First-principles data

formula  theory  remark  valence band lineup (CuSbS2 measured from RbDyO2) [eV]  conduction band lineup (CuSbS2 measured from RbDyO2) [eV]
CuSbS2(100) deposited on RbDyO2(10-14)  r²SCAN+rVV10 with HSE06 band edges  4f levels left out  1.45  -1.95